Task: estimate the TASK result for interstitial O near the interface of SiO2 on Si(110) (5.7 Å into the amorphous SiO2 from interface 2, bonded to 1 H + 1 O at charge 0, bonded to 1 H + 1 Si at charge -2) (remark: one site in one model; the defect moves or rebonds away from this site; not converged with the cell's size; the same calculation in HSE06 missed its lab check).
Answer: ε(0/-2) − E<sub>VBM</sub>, Si 0.08 eV

Task: estimate the r2SCAN result for an O vacancy with added 2 H near the interface of La-doped HfO2/SiO2 on Si(001) (0.2 Å into the amorphous HfO2 from interface 2, the first interface of SiO2 with HfO2) (remark: one site in one model; the passivant doesn't stay bonded at the defect; its depth differs with its charge; the same calculation in HSE06 missed its lab check).
Answer: ε(+4/+2) − E<sub>VBM</sub>, Si 0.04 eV

Q: What does HSE06 give for near-interface H interstitial in Si<sub>4</sub>O<sub>5</sub>N<sub>2</sub>/Si(001) (depth of 0.0 Å in amorphous Si<sub>4</sub>O<sub>5</sub>N<sub>2</sub> from interface 1, 1 Si neighbor(s) in charge state +1, 1 Si neighbor(s) in charge state -1) (remark: one site in one model; includes a wider rearrangement of the stack; its rebonding leaves an atom further out short of a bond; not converged with the cell's size; this method missed its lab check)?
A: The ε(0/-1) − E<sub>VBM</sub>, Si is 0.62 eV, the energy from the 0/-1 defect level up to the conduction band minimum of silicon is 0.50 eV, the (0/-1) charge transition level above the VBM of amorphous Si<sub>4</sub>O<sub>5</sub>N<sub>2</sub> is 3.12 eV and the (0/-1) charge transition level below the CBM of amorphous Si<sub>4</sub>O<sub>5</sub>N<sub>2</sub> is 2.89 eV.

Q: What does TASK give for an O vacancy with added H near the interface of HfO2 on Si(001) (6.5 Å into the amorphous HfO2 from interface 1, the upper (001) face of Si against HfO2) (remark: one site in one model; one charge is only metastable; the passivant doesn't stay bonded at the defect; its depth differs with its charge; the same calculation in HSE06 missed its lab check)?
A: The ε(+2/+1) − E<sub>VBM</sub>, Si is -1.32 eV.